inverse Heusler Fe2NiSi / r²SCAN / E_f -0.3 eV per atom
Co3Ni (Pm-3m) / r²SCAN / average volume per atom 11 Å³ per atom
Y10AuP5S4 (P4/mmm), (111) surface / r²SCAN / specific surface energy 0.8 J m-2
Rb4Ga4Ge19 (P-43n), temperature: 300, mass of: Rb, mass: 134.0 / Boltzmann equation in r2SCAN, with Rb's mass set to 134 / r2SCAN Boltzmann-transport lattice thermal conductivity κ_lat at 300 K, averaged over x, y and z, with the mass of one element artificially changed 3.03 W m-1 K-1 / largest eigenvalue of κ_lat (r2SCAN, phonon BTE, T = 300 K, one element's mass altered) 3.03 W m-1 K-1 / lowest directional κ_L at 300 K (r2SCAN, phonon BTE, mass of one element altered) 3.03 W m-1 K-1 / lattice thermal conductivity anisotropy κ_max/κ_min at 300 K with one element's mass changed (BTE, r2SCAN) 1.00 / isotopically pure average lattice thermal conductivity at 300 K (r2SCAN, BTE, one element's mass changed) 3.11 W m-1 K-1 / mean phonon Γ/ω at 300 K (r2SCAN BTE, atomic mass of one species altered) 0.63 %
MgTa3B8 (P6/mmm), spin-orbit: if heavy / the Boltzmann equation for a metal (r2SCAN, scaled by Ziman's formula, with PBEsol's spin-orbit correction) / r2SCAN Ziman electron-phonon resistivity at 77 K, SOC-corrected where applicable 2.10 micro-ohm cm
CaSO4 (I-42m) / HSE06 / theoretical minimum direct band gap 8.49 eV
VOF3 (R-3), temperature: 300 / Boltzmann equation in PET-MAD, on a structure that the potential relaxed and DFT didn't / average phonon linewidth as a percentage of frequency at 300 K from a BTE calculation with a machine learning potential (MLP) 11.90 %
Ti3BeB5 (Imma) / r²SCAN / magnetization M 0.0 μ_B/atom
LaRhSi (P2_13), spin-orbit: if heavy / anisotropic Eliashberg theory in r2SCAN / anisotropic Eliashberg T_c (r2SCAN, with any spin-orbit correction) 0.0 K
TlCuO (I-4m2), temperature: 300 / Boltzmann equation in r2SCAN+U / average frequency-normalised phonon broadening at 300 K from r2SCAN+U Boltzmann transport calculations 9.14 %
zirconium disilicide (112) surface (P4_2/nmc) / r²SCAN / specific surface energy 1.7 J m-2
CaNi2CuZn2 (Cmmm) / r²SCAN / mass per unit volume 6.54 g/cm^3 / energy above the convex hull of competing phases 6 meV atom⁻¹ / energy of cohesion 3.27 eV per atom / total DOS at the Fermi energy 0.37 per eV per atom